Computed values

Compound & Symmetry & Theory & Volume [Å³ per atom] \\
\hline
YGeTaO$_{6}$ & No. 163 & DFT-PBEsol & 12 \\